DFT results

Task: estimate the PBE0 result for AsGa6In2P7 [Cm, No. 8].
Answer: computed largest gap near E_F 2.481 eV and computed energy of the lowest unoccupied state relative to the highest occupied state 2.481 eV

Q: What does LDA give for Cu2O3Si [Cmc2_1, No. 36]?
A: The conduction-band effective mass is 0.77 m0.

Q: What does PET-OMat-S (machine-learned potential) give for a (10-10)-oriented surface of CuRh3Ti2 [P-3m1, No. 164] (d_slab = 7.4 Å)?
A: The surface formation energy is 2.05 J m-2.

Task: estimate the HSE06 result for AgPd2Sb [Fm-3m, No. 225].
Answer: computed E_g 0.00 eV

Task: estimate the r2SCAN+rVV10 result for a neutral ruthenium monovacancy (VRu) in F6GaRu [R-3, No. 148] (32-atom supercell, elemental reference states).
Answer: ΔE_f 3.85 eV

Task: estimate the EAM (force field) result for the (11-20) surface of CoPdNi2 [P-6m2] (6.4 Å film).
Answer: surface formation energy 1.85 J m-2

Q: What does HSE06 give for a (10-10)-oriented surface of hexagonal Laves phase V2Zr (d_slab = 4.5 Å)?
A: The WF is 3.46 eV.

Task: estimate the PET-OMat-S (machine-learned potential) result for Bi3Se2Te2 [C2/m, No. 12].
Answer: heat of formation -0.24 eV per atom

Q: What does r2SCAN give for a (11-20)-oriented surface of Hf2N3NbZr [R3m, No. 160] (d_slab = 4.8 Å)?
A: The DOS within ~0.2 eV of E_F is 0.627 states/eV per atom.

Task: estimate the r2SCAN-L result for a neutral antimony monovacancy (VSb) (5-fold site) in PdSb3Zr2 [P-4m2, No. 115] (24 atoms/cell).
Answer: DOS within ~0.4 eV of E_F 0.552 states/eV per atom

Q: What does LDA give for cadmium incorporated on the scandium sublattice (CdSc) in GaIn2N5Sc2 [Immm, No. 71] (substituted fraction x = 1/6) (remark: doubtful: the moment doesn't fit the electron count, so bands are partly filled on this k-mesh)?
A: The cell spin magnetic moment is 0.726 μB and the largest on-site spin moment is 0.106 μB.

Task: estimate the HSEsol result for a (100)-oriented surface of N3WY [Ama2, No. 40] (d_slab = 5.6 Å) (remark: doubtful: it includes the strain energy of another functional's geometry).
Answer: surface formation energy 1.66 J m-2